Computed values

Crystal  Symmetry  Case  Functional  Result  experiment
orthorhombic GeS  Pnma, No. 62  temperature: 300, mass of: S, mass: 79.0  Boltzmann equation in r²SCAN+D4, with S's mass set to 79  share of the lattice thermal conductivity that is tunnelling between modes at 300 K by the Boltzmann equation in r2SCAN, with one element's mass changed 2.00 %; share of the heat-carrying phonons' scattering that is by four-phonon collisions at 300 K by the Boltzmann equation in r2SCAN, with one element's mass changed 11.0 %; free path beyond which half of the heat is carried at 300 K by the Boltzmann equation in r2SCAN, with one element's mass changed 20.4 nm; lattice thermal conductivity along a at 300 K by the Boltzmann equation in r2SCAN, with one element's mass changed 1.51 W/(m K); lattice thermal conductivity along b at 300 K by the Boltzmann equation in r2SCAN, with one element's mass changed 10.12 W/(m K); lattice thermal conductivity along c at 300 K by the Boltzmann equation in r2SCAN, with one element's mass changed 4.00 W/(m K)  -
SnB4O7  Pmn21  -  HSE  theoretical least direct gap 5.42 eV; density 4.45 g/cm³; energy above competing phases 10 meV/atom  density 4.44 g/cm³ (β, calculated from X-ray cell)
TaSc5C4  C2/m, No. 12  -  r²SCAN  net moment 0.00 μB/atom  -
Ti4SnN3  P63/mmc  (10-12) surface  r²SCAN  work function 3.30 eV  -